Al₅N₂SbP₂ in Cm by DFT-HSE06 (remark: doubtful: it includes the strain energy of another functional's geometry) → enthalpy of formation -0.67 eV/atom
AgAlSe₂ (silver aluminium selenide) in P-4m2 by DFT-PBEsol → enthalpy of formation -0.54 eV/atom
TlLaS₂ in R3m by RPA@r2SCAN → enthalpy of formation -1.71 eV/atom
BaNa₄As₂ in R-3m by SG4 → enthalpy of formation -0.54 eV/atom
BiPbK₂Sb in Ima2 by DFT-HSE06 → enthalpy of formation -0.27 eV/atom
K2TiRuO6 in Amm2 by MACE-MPA-0 (machine-learned potential) → enthalpy of formation -1.93 eV/atom
Ti₂Hf in P-6m2 by rev-vdW-DF2 → enthalpy of formation 0.09 eV/atom
TaRuAl in Cmcm by vdW-DF2 (remark: doubtful: it includes the strain energy of another functional's geometry) → enthalpy of formation -0.36 eV/atom
Ir2PdGa3 in P4/mmm by optB88-vdW → enthalpy of formation -0.36 eV/atom
CsIBr₂ (cesium dibromoiodide) in R-3m by SCAN → enthalpy of formation -1.30 eV/atom
Al₅In in Pmmm by DFT-HSE06 → enthalpy of formation 0.08 eV/atom
HfTiNS in R3m by DFT-PBEsol → enthalpy of formation -1.68 eV/atom
matlockite-type SrFI by SCAN (remark: doubtful: it includes the strain energy of another functional's geometry) → enthalpy of formation -3.21 eV/atom
γ-dicalcium silicate by DFT-PBEsol → enthalpy of formation -3.15 eV/atom [experimental value: formation enthalpy = -554 kcal/mol (Ca-olivine)]
SnInMg₂Sr in I4mm by SCAN → enthalpy of formation -0.51 eV/atom
SnAg₄Au in C2/m by DFT (LDA) (remark: doubtful: it includes the strain energy of another functional's geometry) → enthalpy of formation -0.02 eV/atom
Na2CdSTe in P3m1 by MACE-MPA-0 (machine-learned potential) → enthalpy of formation -0.85 eV/atom
BiScSb₂Se₂Te₄ in Pm by r2SCAN+D3(BJ) → enthalpy of formation -0.59 eV/atom
SnWTa₂Se₈ in P3m1 by rVV10 → enthalpy of formation -0.44 eV/atom
GaZn₂Eu₂Ca in I4mm by DFT-PBEsol → enthalpy of formation -0.34 eV/atom
NbO (niobium monoxide) in P-6m2 by OFR2 → enthalpy of formation -1.62 eV/atom [experimental value: NbO (cubic, Pm-3m): formation enthalpy = -415 kJ/mol (298 K)]
SnPd₂Ag in P4mm by SCAN (remark: doubtful: it includes the strain energy of another functional's geometry) → enthalpy of formation -0.19 eV/atom
FeW₃ in Fm-3m by DFT-PBEsol (remark: not the ground state) → enthalpy of formation 0.16 eV/atom
Cd₇S₆Se in R3m by PBEsol+D3(BJ) (remark: doubtful: it includes the strain energy of another functional's geometry) → enthalpy of formation -0.66 eV/atom
Pt₃Te₂Se₄ in Cm by HSE06+D3(BJ) (remark: doubtful: it includes the strain energy of another functional's geometry) → enthalpy of formation -0.45 eV/atom
SnZrVWS₈ in P-1 by DFT-HSE06 → enthalpy of formation -0.81 eV/atom
Zn₄Pd₆TiHf in I4/mmm by vdW-DF-C09 (remark: doubtful: it includes the strain energy of another functional's geometry) → enthalpy of formation -0.58 eV/atom
SnAuSb₂ in Cmmm by DFT (LDA) → enthalpy of formation -0.06 eV/atom
Al₂Ag₃Cd₃ in P-62m by DFT-PBEsol → enthalpy of formation 0.06 eV/atom
Zn₂Ag₂Sr in I4/mmm by DFT-HSE06 (remark: doubtful: it includes the strain energy of another functional's geometry) → enthalpy of formation -0.18 eV/atom
MoW₂TaN₄ in Amm2 by PET-MAD-S 1.6 (machine-learned potential) → enthalpy of formation -0.53 eV/atom
Ta₃TiSi₂ in Fmm2 by DFT-HSE06 → enthalpy of formation -0.71 eV/atom